Simulation summary

InGa2N3 [Cmc21] | r²SCAN | calculated Kane energy at the minimum direct band gap 6.35 eV
CuNbO3F [P-1] | r2SCAN+U | calculated Kane energy at the minimum direct band gap 0.00 eV | calculated absorption onset relative to the band gap 0.12 eV | optical anisotropy Δn (589 nm) 0.426 | index of refraction n for 589 nm light 2.38
SrSn3S4 [R3m], gap: HSE06, wavelength: 589, thickness: 500 | r²SCAN | calculated Kane energy at the minimum direct band gap 0.11 eV
In6IrO12 [R-3] | r²SCAN | calculated Kane energy at the minimum direct band gap 0.00 eV
ZnIn2SnP4 [I-42m] | r2SCAN+rVV10 | calculated Kane energy at the minimum direct band gap 7.95 eV
Ba2Mg(BO3)2 [R-3m], gap: HSE06, wavelength: 420, thickness: 500 | r²SCAN | calculated Kane energy at the minimum direct band gap 0.00 eV
LiMo2O4 [Imma] | r2SCAN+U | calculated Kane energy at the minimum direct band gap 0.04 eV | calculated absorption onset relative to the band gap 0.08 eV | optical anisotropy Δn (589 nm) 0.588 | index of refraction n for 589 nm light 2.21
beta-tantalum oxynitride [P21/c] | r2SCAN+rVV10 | calculated Kane energy at the minimum direct band gap 0.45 eV
ZnAl10O16 [R3m] | r²SCAN | calculated Kane energy at the minimum direct band gap 1.56 eV
Ba2ZnWO6 (barium zinc tungstate) [Fm-3m] | r²SCAN | calculated Kane energy at the minimum direct band gap 0.00 eV
Bi2TeSe2 [Pnma], gap: HSE06, wavelength: 589, thickness: 500 | r²SCAN | calculated Kane energy at the minimum direct band gap 2.17 eV
AgMgInSe3 [Cm] | r²SCAN | calculated Kane energy at the minimum direct band gap 1.36 eV
SrAuO2 [C2/m], gap: HSE06, wavelength: 589, thickness: 500 | r²SCAN | calculated Kane energy at the minimum direct band gap 0.01 eV
KAg2AsO4 [I-42m], gap: HSE06, wavelength: 589, thickness: 500 | r²SCAN | calculated Kane energy at the minimum direct band gap 0.54 eV
cubic antiperovskite Mg3SbN | r2SCAN+rVV10 | calculated Kane energy at the minimum direct band gap 3.64 eV
Gd2CuO4 (gadolinium cuprate) [I4/mmm] | r2SCAN+U | calculated Kane energy at the minimum direct band gap 0.01 eV | calculated absorption onset relative to the band gap 0.88 eV | optical anisotropy Δn (589 nm) 0.187 | index of refraction n for 589 nm light 2.21
AgZn2InTe4 [I-42m] | r²SCAN | calculated Kane energy at the minimum direct band gap 7.53 eV
Ca5Al2As6 [Pbam] | r²SCAN | calculated Kane energy at the minimum direct band gap 0.03 eV
MgGeP2 [I-42d] | r2SCAN+rVV10 | calculated Kane energy at the minimum direct band gap 0.00 eV
Ca4Mg3H14 [P-62m] | r²SCAN | calculated Kane energy at the minimum direct band gap 0.12 eV
Mo2TeSe3 [P3m1] | r²SCAN | calculated Kane energy at the minimum direct band gap 0.13 eV
Mg2ZnS3 [Cc] | r2SCAN+rVV10 | calculated Kane energy at the minimum direct band gap 11.02 eV
Ba2MgGe2O7 [P-421m], gap: HSE06, wavelength: 589, thickness: 500 | r²SCAN | calculated Kane energy at the minimum direct band gap 0.27 eV
NaSbS2 (sodium antimony disulfide) [C2/m] | r²SCAN | calculated Kane energy at the minimum direct band gap 4.90 eV